DFT results

one Pb atom on free-standing monolayer 1H-MoS2 with one S vacancy in the upper face was studied in rev-vdW-DF2 on r2SCAN+rVV10 geometries (remark: not checked against measurements; assumes that the spin changes freely), where its barrier to pass through the sheet from where it lands (from above) equals 7.64 eV and its barrier to pass through the sheet from where it lands (from below) equals 5.75 eV.

Within ωB97X-D3(BJ), the gas-phase proton-transfer reaction SiCl(CH3)3 + HI → SiI(CH3)3 + HCl is found to have a Si-I distance (new bond in the first product) of 2.45 Å, a Si-I Mayer bond order (new bond in the first product) of 1.06, a Hirshfeld charge on the Si in the first product of 0.35 e, a H-Cl distance (new bond in the second product) of 1.28 Å and a H-Cl Mayer bond order (new bond in the second product) of 0.99.

A surface Ir atom (bonded to 9 Ir, and to N of the adsorbate; 1.3 Å below the adsorbate-free surface's top heavy atom) beside intact adsorbed pyrrole on (2×2)-O_fcc/Ir(111) at θ_O = 0.25 (adsorbed at a surface density of 0.98 × 10¹⁴ per cm²) was studied in r2SCAN+rVV10 (remark: a bond of the surface opens), where its shortest bond length Ir-Ir equals 2.64 Å, its longest bond length Ir-Ir equals 2.83 Å and its bond length Ir-N (to the adsorbate) equals 2.10 Å.

Within r2SCAN+rVV10//rev-vdW-DF2, the reaction PO* → O* + P* on Mo(110) (remark: not checked against measurements) is found to have a reaction energy (each species adsorbed separately) of -1.97 eV.

The reaction [C5H6O2]H* + Hf(OtBu)4 → [C5H6O2]Hf(OtBu)3* + tBuOH (Hf(OtBu)4 = tetrakis(tert-butoxo)hafnium) at a full inhibitor layer of acetylacetone (enol) (bound by Hacac → C5H7O2* + ½ H2; 2.5 per nm²) on bare Ru(0001) slab (supercell area 1.57 nm², p_gas = 10 Pa) was studied in transition-state theory on r2SCAN+rVV10 (remark: not checked against measurements; with estimated vibrations), where its log10 of the net rate per site in s⁻¹, ignoring competing reactions (150 °C) equals -7.5, its log10 of the net rate per site in s⁻¹, ignoring competing reactions (250 °C) equals -6.9 and its log10 of the net rate per site in s⁻¹, ignoring competing reactions (350 °C) equals -6.4.

Within LAK on r2SCAN geometries, an O atom (neighbours Ga at 1.81 Å (which has 4 O), Zn at 1.92 Å (4 O), Zn at 2.04 Å (5 O); 2.57 Å from the defect) at interstitial H (charge 0; as H on metal; nearest metals Zn at 1.7 Å, In at 2.2 Å, Ga at 2.7 Å, Ga at 3.1 Å and Ga at 3.2 Å) in amorphous InGaZnO4 (remark: a learned potential made the glass; the structure isn't a minimum in HSE06; this form is never the stable one in HSE06) is found to have an isotropic ¹⁷O hyperfine coupling of -20.2 MHz, a principal ¹⁷O hyperfine value (smallest in size) of 1.8 MHz, a principal ¹⁷O hyperfine value (middle in size) of 2.2 MHz and a principal ¹⁷O hyperfine value (largest in size) of -64.7 MHz.

The (4 3 -1) face of MoSi2 (moly disilicide) (C11b structure, unreconstructed, vicinal to (110), third lowest-energy edge termination in PBEsol at midway chemical potentials, whose least coordinated atom is Mo with 5 neighbours, with 1 fewer Si atom per period than the crystal and its terraces would have) was studied in LDA on rescaled PBEsol geometries (remark: not checked against measurements), where its work function equals 4.17 eV.

Within binary-encounter-Bethe (BEB) theory on Hartree-Fock orbitals with an ωB97M-V threshold, gaseous SnF2 (name: tin difluoride) (remark: not checked against measurements) is found to have an electron-impact ionization rate coefficient (Maxwellian electrons, kT = 2 eV) of 6.1e-17 m³/s, an electron-impact ionization rate coefficient (Maxwellian electrons, kT = 3 eV) of 6e-16 m³/s, an electron-impact ionization rate coefficient (Maxwellian electrons, kT = 5 eV) of 4.7e-15 m³/s and an electron-impact ionization rate coefficient (Maxwellian electrons, kT = 10 eV) of 2.9e-14 m³/s.

Within r2SCAN+rVV10, one Ar atom on free-standing monolayer h-BN with a four-atom hole (one N and its three neighbours) whose 6 rim atoms each carry one H (at the transition state for passing through) is found to have a computed gap between the filled and empty levels at Γ (in a periodic sheet of 74 atoms) of 5.03 eV.

Within HISS + transition-state theory with a kT/h prefactor, oxygen vacancy (V_O) close to the interface between amorphous Al2O3 and amorphous InGaZnO4 (1.6 Å into the amorphous InGaZnO4 from interface 2, total charge +2, reaction: H in the O vacancy + H on a nearby anion → the vacancy + H2) (remark: one path at one site in one model; the reactants have a lower arrangement; not checked against measurements) is found to have a log10 of the zero-point-corrected forward rate per second (at 125 °C) of -3.8 and a log10 of the zero-point-corrected forward rate per second (at 400 °C) of 3.2.

Within r2SCAN ΔSCF, an O atom (of a hydroxyl; neighbours In at 2.23 Å (which has 6 O), Zn at 2.29 Å (4 O), In at 2.34 Å (6 O); H at 0.981 Å; 0.98 Å from the defect) at interstitial H (charge -1; as a hydroxyl; nearest metals In at 2.6 Å, In at 2.7 Å, In at 2.7 Å, Zn at 2.8 Å and Ga at 2.9 Å) in a-In–Ga–Zn–O with cation ratio In:Ga:Zn = 5:1:6 (remark: a learned potential made the glass; metals trap two of the electrons, and in HSE06 such forms are almost never as stable as charge +1; includes a lasting rearrangement of the glass; without the cell's charged background, about 0.2 eV higher per unit of positive charge) is found to have a core-level O 1s binding-energy shift (relative to its element's mean in the defect-free film) of 1.23 eV.

An O atom (bonded to 3 Ga; 3.73 Å from the defect) at interstitial H (charge -1; as a hydroxyl; nearest metals Ga at 2.6 Å, Ga at 2.6 Å, Ga at 2.8 Å, Ga at 2.8 Å and Ga at 2.9 Å) in amorphous Ga2O3 (a-Ga2O3) was studied in r²SCAN (remark: not checked against measurements; a learned potential made the glass; metals trap two of the electrons, and in HSE06 such forms are almost never as stable as charge +1; without the cell's charged background, about 0.2 eV higher per unit of positive charge; with the core hole its sign may differ), where its initial-state O 1s binding-energy shift (relative to its element's mean in the defect-free film) equals -0.51 eV and its initial-state O 1s binding-energy shift (relative to the same atom without the defect) equals 0.04 eV.

Within LC-ωPBE-D3(BJ)/SMD//B3LYP-D4, the transformation of SiF3(OS(O)2(OH)) into SiF3(OP(O)(OH)2) by aqueous H3PO4 with release of H2SO4 (undissociated solutes at 1 mol L⁻¹ in pure water, no explicit solvent molecules) (remark: checked against only a few measurements) is found to have a Gibbs energy of reaction at 25 °C of -26.2 kJ/mol.

gaseous guan (name: the neutral radical of the N,N'-diisopropyl-2-dimethylamidoguanidinato ligand) was studied in binary-encounter-Bethe (BEB) theory on Hartree-Fock orbitals with an ωB97M-V threshold, where its peak total electron-impact ionization cross section equals 28.0 Å².

the reaction Ti(N(CH3)2)2Cl2* → Ti(CH3NCH2)(N(CH3)2)Cl2* + H* on Al-terminated Al3Ti(110) was studied in optB88-vdW//rev-vdW-DF2 (remark: this method puts whole depositions too far uphill), where its reaction energy (each species adsorbed separately) equals 0.50 eV.

the aqueous cleavage of the Si-Br bond of Si(SiH3)3-Br (a cluster model of silicon after a halogen's etch) by HF (no further explicit waters, etchant at 1 mol/L, direct path with no adduct) was studied in PBE0-D3(BJ)/SMD//B3LYP-D4 (remark: this method missed its lab check), where its Gibbs energy of the reactant complex relative to the separated reactants (25 °C) equals 21.5 kJ/mol, its Gibbs energy of the transition state relative to the separated reactants (Si-F forms, Si-Br breaks and H transfer, 25 °C) equals 153.2 kJ/mol and its Gibbs energy of the product complex relative to the separated reactants (25 °C) equals 23.7 kJ/mol.

the gas-phase reaction MgClBr → MgCl + Br was studied in CCSD(T)//PBE0-D3(BJ) (remark: not checked against measurements), where its bond dissociation enthalpy at 298 K equals 397.9 kJ/mol.

gaseous GeHMeCl2⁺ (doublet, cation of: dichloro(methyl)germane) was studied in ωB97X-D3(BJ), where its Hirshfeld spin population on the methyl ligand equals 0.00 and its Hirshfeld spin population on each Cl atom equals 0.50.

A complex of a germanium substitutional on aluminum and hydrogen at an interstitial site (Ge_Al–H_i) in sapphire (aluminium oxide) (most stable geometry for each charge state) was studied in DD-r2SCAN (remark: the supercell may bias an open shell's anisotropy; not checked against measurements), where its lowest principal value of the elastic dipole (positive if it expands the crystal) (charge -1, Fermi level at the valence band top) equals 10.4 eV, its middle principal value of the elastic dipole (positive if it expands the crystal) (charge -1, Fermi level at the valence band top) equals 26.6 eV and its highest principal value of the elastic dipole (positive if it expands the crystal) (charge -1, Fermi level at the valence band top) equals 26.6 eV.

Within rev-vdW-DF2, SiHN(C(CH3)(NCH3))(CH3)* → SiN(C(CH3)(NCH3))(CH3)* + H* on the Si-terminated NiSi2(111) surface (remark: not checked against measurements) is found to have a reaction energy (each species adsorbed separately) of 0.05 eV.

Within r2SCAN+rVV10, aniline adsorbed on Si(100)-(2×1), with one H on each dimer atom (coverage 0.85 per nm², intact) (remark: not checked against measurements) is found to have an adsorption energy (negative if bound) of -0.38 eV.

Within r2SCAN + Boltzmann transport with electron-phonon scattering, SrGa2 (space group P6/mmm) (remark: this method missed its lab check on Hall coefficients for a constant mean free path; so anisotropic that a polycrystal's value can lie far from the mean) is found to have an ordinary weak-field Hall coefficient at 295 K (negative if electron-like) (field along a) of -7.16 ×10⁻¹⁰ m³/C, an ordinary weak-field Hall coefficient at 295 K (negative if electron-like) (field along c) of 12.0 ×10⁻¹⁰ m³/C and an ordinary weak-field Hall coefficient at 295 K (negative if electron-like) (averaged over directions) of -0.777 ×10⁻¹⁰ m³/C.

Al(CH3)2Cl adsorbed on Al-terminated θ-CuAl2(001) precovered with 15.7 Al per nm² (slab cell with a surface area of 1.46 nm²) was studied in r2SCAN+rVV10//rev-vdW-DF2 (remark: the same calculation in rev-vdW-DF2 missed its lab check on clean surfaces), where its adsorption energy (negative if bound) equals -1.35 eV and its change in adsorption energy from the clean surface (positive if weaker) equals 0.10 eV.

The reaction O-[C3H9Si]* + HfCp2Cl2 → O-Hf(C5H5)2Cl* + [C3H9Si]Cl (HfCp2Cl2 = dichlorobis(cyclopentadienyl)hafnium) at a full inhibitor layer of (dimethylamino)trimethylsilane (bound by SiMe3(NMe2) + H* → SiC3H9* + C2H7N; 2.8 per nm²) on amorphous SiO2 with 4.1 OH per nm² (1.45 nm² cell) was studied in rev-vdW-DF2//r2SCAN+rVV10 (remark: not checked against measurements; a higher saddle may lie on the way; one patch of a glass that a learned potential made; the slab has a lower form), where its transition-state energy (relative to the separated reactants) equals 2.29 eV and its activation barrier (from the adsorbed state) equals 2.85 eV.

Within transition-state theory on optB88-vdW//r2SCAN+rVV10, the reaction O-H* + MoCl5 → O-MoCl4* + HCl at a full inhibitor layer of acetylacetone (enol) (bound by Hacac + OH* → C5H7O2* + H2O; 3.3 per nm²), less one molecule per cell, on a-HfO2 with a surface OH coverage of 6.7 per nm² (supercell area 1.19 nm², p_gas = 10 Pa) (remark: not checked against measurements; one patch of a glass that a learned potential made; with estimated vibrations) is found to have a Arrhenius activation energy of the reaction from the adsorbed state (400 °C) of 0.57 eV, a log10 of the rate constant of the reaction from the adsorbed state in s⁻¹ (400 °C) of 7.8, a log10 of the reverse rate constant in s⁻¹ (400 °C) of 6.5 and a log10 of the reaction probability per collision (400 °C) of -2.6.

w-Al0.67Sc0.33N:B with B at 12.5% of cation sites (cell relaxed to zero stress, single Al26Sc16B6N48 SQS, lowest-energy polarization inversion path found with no imposed uniformity, 48 f.u.) was studied in HSE06 on r2SCAN+rVV10 geometries, where its computed band gap (at the transition state) equals 3.66 eV.

gaseous BiI⁻ (doublet, anion of: bismuth monoiodide) was studied in r2SCAN-D4//ωB97X-D3(BJ) (remark: a ground state's spin is unsure), where its electronic energy of the quartet relative to the doublet equals -0.04 eV.

ZrAu4 (space group Pnma) (r2SCAN structure, axes b < a < c) was studied in LAK + Boltzmann transport with a constant mean free path (remark: the same calculation in r2SCAN missed its lab check), where its ordinary weak-field Hall coefficient at 295 K (negative if electron-like) (field along a) equals -4.65 ×10⁻¹⁰ m³/C, its ordinary weak-field Hall coefficient at 295 K (negative if electron-like) (field along b) equals 0.627 ×10⁻¹⁰ m³/C, its ordinary weak-field Hall coefficient at 295 K (negative if electron-like) (field along c) equals -0.999 ×10⁻¹⁰ m³/C and its ordinary weak-field Hall coefficient at 295 K (negative if electron-like) (averaged over directions) equals -1.67 ×10⁻¹⁰ m³/C.

Within ωB97M-V/SMD//B3LYP-D4, the aqueous cleavage of the Si-N bond of Si(NHSiH3)2F-NHSiH3 (a cluster model of silicon nitride) by HF with HCl (3 further explicit waters, etchant at 1 mol/L, its parts already together, associative path) (remark: this method missed its lab check; the change with temperature is unreliable; ωB97M-V's Si-N barriers are far below those from measured etch rates) is found to have a Gibbs energy barrier at 80 °C (largest rise from the reactants or any minimum reached first) of 45.4 kJ/mol and a log10 of the Eyring rate per bond in s⁻¹ (80 °C, 1 mol/L of preassociated etchant) of 6.2.

Within scalar-relativistic Hartree-Fock, an isolated neutral Ne–Se atom pair (lowest-lying state found, measured from the free-atom dissociation limit) (remark: not checked against measurements) is found to have an interaction energy (0.15 Å apart) of 11268.0 eV, an interaction energy (0.2 Å apart) of 6532.6 eV, an interaction energy (0.25 Å apart) of 4174.9 eV, an interaction energy (0.3 Å apart) of 2743.7 eV, an interaction energy (0.35 Å apart) of 1864.0 eV and an interaction energy (0.4 Å apart) of 1305.7 eV.

gaseous InOCl (name: chlorooxoindium) was studied in r2SCAN-D4//ωB97X-D3(BJ) (remark: not checked against measurements), where its vertical ionization energy equals 9.63 eV, its adiabatic ionization energy equals 9.41 eV, its vertical electron affinity equals 1.04 eV, its adiabatic electron affinity equals 2.17 eV and its anion vertical detachment energy equals 3.13 eV.

Within r²SCAN, an added nitrogen atom in amorphous TaN (one simulation box, energy maximum along the lowest-barrier percolating route, surrounded by Ta at 1.95, 2.06 and 2.09 Å, before zero-point correction) (remark: not checked against measurements; exchange with the host's own atoms wasn't searched, and may be easier; for H in metallic glasses such barriers are mostly above the measured ones; a learned potential made the glass) is found to have an activation energy of permeation (per atom, from N2 gas) of 1.70 eV and an activation energy of diffusion of 3.46 eV.